{"compound": "monoclinic zirconia", "system": "v_O–Sr_Zr pair, charge -1, spin 1/2, on the O site with 3 Zr at a mean 2.09 Å, about C1 symmetry, nucleus: Sr with 6 O at 2.29 to 2.53 Å, part of the defect, 3.78 Å from the atom with the most spin", "method": "r2SCAN on HSE06 geometries", "⁸⁷Sr quadrupole coupling e²Qq/h [MHz]": 98.7, "Voronoi atomic spin population ρ [electrons]": 0.146}
{"compound": "perovskite CaTiO₃ with 1 La_Ca and 1 Na_Ca substitutions in 8 formula units", "system": "lowest arrangement found, stress-free, space group Pm, pseudocubic axes a ≤ b ≤ c", "method": "LDA", "remark": "not checked against measurements; the perovskite cell's tilts and polarity may come from its cation order; the cell is polar, so this may be a frozen ferroelectric's response; includes local shifts around the defects", "ionic polarization P_ion (nominal charges) [μC/cm²]": 8.6}
{"compound": "polar orthorhombic (Pca21) ZrO₂ with Ca on 6.25% of the cation sites and compensating vacancies on 3.12% of the O sites", "system": "(001) film at +2% biaxial strain, one quasi-random Zr30Ca2O62 cell, uniform polarization reversal with the polar and spacer layers swapping roles", "method": "HSE06 on r2SCAN+rVV10 geometries", "remark": "not checked against measurements; the polar phase is strongly distorted", "barrier height for polarization switching [meV per formula unit]": 17.6}
{"compound": "an adlayer of Al(CH3) on Al/Ru-terminated RuAl(110)", "system": "1.01 nm² cell", "method": "rev-vdW-DF2", "remark": "not checked against measurements; a forced packing, past saturation", "average formation energy per adsorbate with respect to solid Al, CH₄ gas and H₂ gas, 10.9 adsorbates/nm² [eV]": -0.51, "average formation energy per adsorbate with respect to solid Al, CH₄ gas and H₂ gas, 11.8 adsorbates/nm² [eV]": -0.21}
{"compound": "amorphous In-Zn oxide (In:Zn = 2:1)", "system": "In atom (bonded to 6 O; 3.67 Å from the defect) at interstitial H (charge -1; as a hydroxyl; nearest metals Zn at 2.3 Å, Zn at 2.4 Å, Zn at 2.7 Å, In at 2.7 Å and In at 3.0 Å)", "method": "LAK on r2SCAN geometries", "remark": "such values missed their lab check, which had only other elements; a learned potential made the glass; it may ionize in a larger cell; metals trap two of the electrons, and in HSE06 such forms are almost never as stable as charge +1", "¹¹⁵In quadrupole coupling C_Q (eQV_zz/h) [MHz]": -327}
{"compound": "MoO₂Cl₂(ads) → MoO₂Cl(ads) + Cl(ads) on Mo(110) at a CH₃ precoverage of 3.6 nm⁻²", "system": "1.12 nm² cell", "method": "r2SCAN+rVV10//rev-vdW-DF2", "remark": "the same calculation in rev-vdW-DF2 missed its lab check on clean surfaces' barriers", "energy barrier for the surface reaction from the adsorbed initial state [eV]": 0.54}
{"compound": "(101)-oriented alpha-cristobalite SiO₂ with 4.9 Q3 Si-OH surface sites per nm²", "system": "band of the C-H stretch of CH bonded to two C and Hf (mixed with the O-H stretch of hydrogen-bonded OH bonded to Si; 11 modes per cell) at the reacting site after the step O-Hf(C5H5)2Cl* + H2O → O-Hf(C5H5)2(OH)* + HCl (earlier: HfCp2Cl2 binds at O-H and loses Cl as HCl), 1.6 nm² cell", "method": "r2SCAN+rVV10", "remark": "such values missed their lab check in r2SCAN+rVV10; the product may have lower forms; rough for a hydrogen-bonded group", "anharmonic wavenumber estimated from a Morse potential [cm-1]": 3068}
{"compound": "amorphous gallium zinc oxide with an atomic Ga:Zn ratio of 2:1", "system": "O atom (bonded to 3 Ga; 3.73 Å from the defect) at an O vacancy holding one H (charge +1; as H on metal; the missing O was bonded to 2 Ga and 1 Zn; nearest metals Zn at 1.7 Å, Ga at 1.8 Å, Ga at 3.1 Å, Ga at 3.3 Å and Ga at 3.3 Å)", "method": "r²SCAN", "remark": "such values missed their lab check; a learned potential made the glass", "C_Q (e²qQ/h) of ¹⁷O [MHz]": 4.03, "electric-field-gradient (EFG) asymmetry η": 0.17}